Calculated properties

Task: estimate the r2SCAN result for WAlSe3S in Amm2, no. 38 (remark: doubtful: the cell and its end members may not have kept one structure).
Answer: enthalpy of mixing ΔH_mix from the Cmmm end members WAlS4 and WAlSe4 -26.48 meV atom⁻¹